First-principles data

When the etch step (*O)2SiCl2 + HF(g) → (*O)SiCl2F + *OH (HF breaking the Si-O back bond; once the site has reacted with 1 HCl) on SiO2(101) (α-cristobalite, 4.9 Cl/nm²) (1.63 nm² cell) is calculated with r²SCAN+rVV10, the Si-F distance at the transition state (a bond that the reaction forms) is 1.89 Å, the O-H distance at the transition state (a bond that the reaction forms) is 1.12 Å, the scissile F–H bond length in the transition structure is 1.24 angstrom, the scissile Si–O bond length in the transition structure is 1.77 angstrom and the lower limit on the imaginary-mode frequency ν_i at the saddle point is 560 1/cm.
When the etch step (*N)2SiCl2 + HF(g) → (*N)SiCl2F + *NH (HF breaking the Si-N back bond; once the site has reacted with 1 HCl; the site also has a dative bond to *NH2) on β-Si3N4(0001) with 6.0 Cl and 6.0 NH per nm² (1.50 nm² cell) is calculated with r²SCAN+rVV10, the Si-F distance at the transition state (a bond that the reaction forms) is 2.31 Å, the N-H distance at the transition state (a bond that the reaction forms) is 1.35 Å, the scissile F–H bond length in the transition structure is 1.12 angstrom, the scissile Si–N bond length in the transition structure is 2.06 angstrom and the lower limit on the imaginary-mode frequency ν_i at the saddle point is 496 1/cm.